Simulation summary

[mBEEF] NbTiMn4 (F-43m) (remark: doubtful): volume per atom = 13.3 A^3/atom